B2GP-PLYP-D3(BJ)//ωB97X-D3(BJ) predicts that gaseous MoBr(CO)2⁺ (triplet, cation of: bromodicarbonylmolybdenum) (remark: a ground state's spin is unsure) has an electronic energy of the quintet relative to the triplet of 0.30 eV.